DFT results

* CrTiZrN3 (P3m1): AM05 density of states within about 0.4 eV of the Fermi level 0.414 states/eV per atom, spin polarisation near the Fermi level 5.18 %, largest spin moment on one atom 2.113 μB
* HfNbCN (R3m, no. 160): SCAN density of states within about 0.4 eV of the Fermi level 0.306 states/eV per atom
* Zn5Ga (P-6m2, no. 187), Al on the Zn site (Al_Zn) (site 2 of 3), doped with 20% aluminum: PBEsol density of states within about 0.4 eV of the Fermi level 0.307 states/eV per atom
* NbSiC2 (P3m1, no. 156), N on the C site (N_C) (site 1 of 6), doped with 16.7% nitrogen: PBEsol (remark: doubtful) density of states within about 0.4 eV of the Fermi level 0.268 states/eV per atom
* Mn3Fe3Si2 (P-6m2, no. 187), Ga on the Si site (Ga_Si) (site 1 of 2), doped with 16.7% gallium: revPBE density of states within about 0.4 eV of the Fermi level 0.977 states/eV per atom, spin polarisation near the Fermi level 4.18 %, net spin moment of the cell 28.01 μB, largest spin moment on one atom 1.614 μB
* TiCo (Pm-3m): PBE (remark: not the ground state) density of states within about 0.4 eV of the Fermi level 0.962 states/eV per atom, spin polarisation near the Fermi level 28.53 %, largest spin moment on one atom 0.951 μB
* SrPd2PAs (P4mm, no. 99), K on the Sr site (K_Sr), doped with 25% potassium: PW91 density of states within about 0.4 eV of the Fermi level 0.394 states/eV per atom
* Mg2AuZnSn2 (R3m), Mn substituting for Mg (4-fold site), 1 in 8: PBE density of states within about 0.4 eV of the Fermi level 0.281 states/eV per atom, spin polarisation near the Fermi level 11.16 %, net spin moment of the cell 3.945 μB, largest spin moment on one atom 4.136 μB